DFT results

RaSrSe2 [R-3m] / DD-r2SCANH / calculated smallest direct gap 4.050 eV
YAP (YAlO3) / r2SCAN+rVV10 / calculated smallest direct gap 6.251 eV
Ge [P42/mnm] / MS-PBEl / calculated smallest direct gap 1.045 eV
CsTl2InBr4 [P2/m] / LDA / calculated smallest direct gap 2.095 eV
TiGe3O8 [C2/m] / LMBJ / calculated smallest direct gap 3.510 eV
MgZn3S2Te2 [C2] / GW (G0W0 from r2SCAN) / calculated smallest direct gap 2.970 eV
MgCd2S2Te [P3m1], at 1.5 GPa / GW (G0W0 from PBE) / calculated smallest direct gap 0.799 eV
AgCuIn2Te4 [I-42m] / B3LYP / calculated smallest direct gap 0.789 eV
alpha-SrSiO3 [C2/c], +0.8% (100) biaxial strain / r2SCAN50 / calculated smallest direct gap 9.657 eV
ZnGeTe2 [R3m] / PBEsol0 / calculated smallest direct gap 2.349 eV
wurtzite BeSe / GW (G0W0 from r2SCAN) / calculated smallest direct gap 5.524 eV; vs measured: BeSe (zincblende, F-43m): smallest direct gap 5.5 eV (direct gap at zone centre)
CsLiZnSe2 [I-4m2] / r2SCAN / calculated smallest direct gap 2.510 eV